Calculated properties

hybrid DFT (HSE06) run on V5Ge (P-62m), on the lattice of Ti5Ge finished: theoretical band gap Eg = 0.00 eV
r2SCANh run on Al3Ga3In2As8 (#156) finished: theoretical band gap Eg = 1.26 eV
DFT (LDA) run on PuF3 (#194), +2.4% uniaxial strain along [11-20] finished: total magnetic moment per atom = 1.25 Bohr magnetons per atom
DFT (r2SCAN) run on NiPt2Fe3Mn2 (#25), at 9 GPa (remark: not the ground state) finished: cell length a = 3.513 Å, cell parameter along the b axis = 5.374 Å, c = 5.455 Å, ρ = 11.71 g/cm3, mean NN distance = 2.584 Å, shortest Fe–X distance (X in the first shell) = 2.575 Å
DFT-PBEsol run on Hf3NiP (Cmcm) (remark: without LO-TO splitting) finished: highest phonon wavenumber at q = 0 (without LO–TO splitting) = 421 cm-1
HSE06+D3(BJ) run on ZrTiSe2Te2 (P3m1), at 3 GPa finished: DOS within ~0.2 eV of EF = 0.167 states/eV per atom
DFT (LDA) run on Sb2S3, sheet, -0.8% uniaxial strain along a shortest lattice vector finished: electron affinity = 4.35 eV
optB88-vdW run on Sr4GeSeBr2 (P2/m) finished: spectral reflectance at 589 nm = 27.20 %, refractive index at 589 nm = 2.702, optical extinction coefficient at a wavelength of 589 nm = 1.068, refractive index at 193 nm = 1.881, optical extinction coefficient at a wavelength of 193 nm = 1.301